Q: What does PBE0-D3(BJ)//ωB97X-D3(BJ) give for the vapor-phase abstraction reaction of Ga(C₂H₅)₃ with chlorine atoms producing Ga(CH₃CH)(C₂H₅)₂ and HCl?
A: The ΔrH(298 K) is -45.1 kJ mol⁻¹.

Q: What does ωB97M-V//ωB97X-D3(BJ) give for the addition reaction MoOCl₃ + BCl₃ → Mo(BCl₂O)Cl₄ in the gas phase (remark: not checked against measurements)?
A: The ΔrH(298 K) is -23.4 kJ mol⁻¹, the Gibbs free energy of the products relative to the reactants at 100 °C and 1 bar is 44.2 kJ mol⁻¹, the Gibbs free energy of the products relative to the reactants at 200 °C and 1 bar is 63.2 kJ mol⁻¹, the Gibbs free energy of the products relative to the reactants at 300 °C and 1 bar is 82.2 kJ mol⁻¹ and the Gibbs free energy of the products relative to the reactants at 400 °C and 1 bar is 101.1 kJ mol⁻¹.

Task: estimate the r²SCAN-D4//ωB97X-D3(BJ) result for the bimolecular gas-phase exchange IrF₆ + Ga(CH₃)₃ → Ir(CH₃)F₅ + Ga(CH₃)₂F (remark: not checked against measurements; strong spin-orbit coupling is left out).
Answer: ΔrH(298 K) -117.4 kJ mol⁻¹

Task: estimate the ωB97M-V//ωB97X-D3(BJ) result for the protolytic elimination of HF from Ta(NH₂)F₄ + NH₃ to form Ta(NH₂)₂F₃ in the gas phase (remark: this method missed its lab check on transition metals' reaction enthalpies).
Answer: ΔrH(298 K) 73.5 kJ mol⁻¹, Gibbs free energy of the products relative to the reactants at 100 °C and 1 bar 75.8 kJ mol⁻¹, Gibbs free energy of the products relative to the reactants at 200 °C and 1 bar 76.0 kJ mol⁻¹, Gibbs free energy of the products relative to the reactants at 300 °C and 1 bar 75.9 kJ mol⁻¹ and Gibbs free energy of the products relative to the reactants at 400 °C and 1 bar 75.6 kJ mol⁻¹

Task: estimate the PW6B95-D3(BJ)//ωB97X-D3(BJ) result for the ligand-exchange channel of the gas-phase Nb(CH₃O)₅ + SiH₃N(CH₃)₂ reaction leading to Nb(N(CH₃)₂)(CH₃O)₄ + SiH₃OCH₃ (remark: not checked against measurements).
Answer: ΔrH(298 K) 5.7 kJ mol⁻¹

Task: estimate the PBE0-D3(BJ)//ωB97X-D3(BJ) result for the gas-phase ligand exchange Mo(CH2CHCH2)Cp(CO)2 + SiH2I2 → MoCpI(CO)2 + SiH2ICH2CHCH2 (remark: not checked against measurements).
Answer: ΔrH(298 K) 71.4 kJ mol⁻¹

Q: What does r²SCAN-D4//ωB97X-D3(BJ) give for the gas-phase ligand exchange Ti(N(CH3)2)3Cp + Zn(C2H5)2 → Ti(N(CH3)2)2(C2H5)Cp + Zn(N(CH3)2)(C2H5) (remark: not checked against measurements)?
A: The ΔrH(298 K) is 59.5 kJ mol⁻¹.

Task: estimate the CCSD(T)//ωB97X-D3(BJ) result for the gas-phase protolysis Si(CH₃)₃(N(CH₃)₂) + HBr → SiBr(CH₃)₂(N(CH₃)₂) + CH₄.
Answer: ΔrH(298 K) -120.1 kJ mol⁻¹

Task: estimate the PW6B95-D3(BJ)//ωB97X-D3(BJ) result for the gas-phase abstraction Si(OCH3)4 + NH2 → Si(OCH2)(OCH3)3 + NH3.
Answer: ΔrH(298 K) -43.9 kJ mol⁻¹

Q: What does CCSD(T)//ωB97X-D3(BJ) give for the bimolecular gas-phase exchange Ru(CH₃)F₄ + Al(CH₃)₃ → Ru(CH₃)₂F₃ + Al(CH₃)₂F (remark: not checked against measurements)?
A: The ΔrH(298 K) is -149.3 kJ mol⁻¹.

Q: What does PBE0-D3(BJ)//ωB97X-D3(BJ) give for the bimolecular gas-phase exchange RuH₂F₃ + AlH₃ → RuH₃F₂ + AlH₂F (remark: not checked against measurements; a species has a lower, rearranged form; a species is a high-lying doublet, not what would really form)?
A: The ΔrH(298 K) is -312.4 kJ mol⁻¹.

Q: What does ωB97M-V//ωB97X-D3(BJ) give for the gas-phase reaction HfCpCl3 + Si(OH)(OSiH3)3 → Hf(OH)Cl3 + Si(OSiH3)3(cyclo[CHCHCHCHCH]) (second reactant: a molecular model of a lone silanol; surface modeled: silica) (remark: not checked against measurements)?
A: The ΔrH(298 K) is 110.6 kJ mol⁻¹, the Gibbs free energy of the products relative to the reactants at 100 °C and 1 bar is 115.6 kJ mol⁻¹, the Gibbs free energy of the products relative to the reactants at 200 °C and 1 bar is 116.2 kJ mol⁻¹, the Gibbs free energy of the products relative to the reactants at 300 °C and 1 bar is 116.6 kJ mol⁻¹ and the Gibbs free energy of the products relative to the reactants at 400 °C and 1 bar is 116.9 kJ mol⁻¹.

Task: estimate the PBE0-D3(BJ)//ωB97X-D3(BJ) result for the bimolecular gas-phase exchange WHF₅ + SiH₄ → WH₂F₄ + SiH₃F (remark: not checked against measurements).
Answer: ΔrH(298 K) -31.9 kJ mol⁻¹

Q: What does r²SCAN-D4//ωB97X-D3(BJ) give for the protolytic elimination of HF from TaF₅ + HBr to form TaBrF₄ in the gas phase (remark: the same calculation in ωB97M-V missed its lab check on transition metals' reaction enthalpies)?
A: The ΔrH(298 K) is 37.3 kJ mol⁻¹.

Task: estimate the PW6B95-D3(BJ)//ωB97X-D3(BJ) result for the protonolysis channel of the gas-phase In(CH₃)₃ + CH₃CH(CH₃)OH reaction leading to In(CH₃CH(CH₃)O)(CH₃)₂ + CH₄.
Answer: ΔrH(298 K) -75.1 kJ mol⁻¹

Q: What does PW6B95-D3(BJ)//ωB97X-D3(BJ) give for the silyl-transfer reaction MoI₄ + SiH₂Cl₂ → Mo(SiHCl₂)I₃ + HI in the gas phase (remark: not checked against measurements)?
A: The ΔrH(298 K) is 92.0 kJ mol⁻¹.

Q: What does CCSD(T)//ωB97X-D3(BJ) give for the gas-phase ligand exchange AlH(CH3)2 + BBr3 → AlH(CH3)Br + BBr2CH3 (remark: not checked against measurements)?
A: The ΔrH(298 K) is -118.8 kJ mol⁻¹.